formula; space group; method; result
LaSb2O4I; P4/mmm, tetragonal; r²SCAN+rVV10; volume 18.1 Å³ per atom
lithium tetrahydridogallate (LiGaH4); I-42m, tetragonal; GGA-PBEsol; net magnetic moment 0.00 μB per atom
Ba2PtBi; Fm-3m; r²SCAN; "largest atomic moment 0.18 μB; magnetisation 0.04 T; size of the spin polarisation at Fermi level 51 %; lead of parallel spins over the best other order 7 meV per magnetic atom"
NaSnAs; P63mc, hexagonal; r²SCAN+rVV10; "density 4.33 g/cm³; energy above competing phases 40 meV/atom; cohesive energy 2.93 eV/atom"